A V atom (in Cl2OV; bonded to O and 2 Cl, and to N of the surface) of the adsorbed product of the step N-H* + VOCl3 → N-VOCl2* + HCl on β-Si3N4(0001) termination carrying 6.0 NH2 + 6.0 NH per nm² (adsorbate coverage of 0.67 per nm²) was studied in PBEsol ΔSCF on r2SCAN+rVV10 geometries (remark: its lab check passed, but had no case like this; its calibration, in a metal, may not carry over; the product may have lower forms; less sure, as electrons probably drifted into a level that the hole pulls down; less sure for a transition metal in a compound), where its V 2p3/2 core ionization energy (relative to the vacuum level of the surface with no adsorbate, calibrated using one experimental peak) equals 519.73 eV.
Within HSE06 ΔSCF on r2SCAN+rVV10 geometries, a V atom (in Cl2OV; bonded to O and 2 Cl, and to 3 O of the surface) of the adsorbed product of the step O-H* + VOCl3 → O-VOCl2* + HCl on hydroxylated α-Al2O3(0001) slab carrying 15.3 bridging OH groups per square nanometer of surface (adsorbate coverage of 0.73 per nm²) (remark: its lab check passed, but had no case like this; its calibration, in a metal, may not carry over; the product may have lower forms; less sure, as electrons probably drifted into a level that the hole pulls down; less sure for a transition metal in a compound) is found to have a V 2p3/2 core ionization energy (relative to the vacuum level of the surface with no adsorbate, calibrated using one experimental peak) of 521.32 eV.
Within HSE06 ΔSCF on r2SCAN+rVV10 geometries, a V atom (in Cl2OV; bonded to O and 2 Cl, and to Si of the surface) of the adsorbed product of the step Si-H* + VOCl3 → Si-VOCl2* + HCl on silicon (100) surface in the 2×1 reconstruction with one hydrogen atom bonded to each dimer atom (adsorbate coverage of 0.85 per nm²) (remark: its lab check passed, but had no case like this; its calibration, in a metal, may not carry over; the product may have lower forms; less sure, as electrons probably drifted into a level that the hole pulls down; less sure for a transition metal in a compound) is found to have a V 2p3/2 core ionization energy (relative to the vacuum level of the surface with no adsorbate, calibrated using one experimental peak) of 519.73 eV.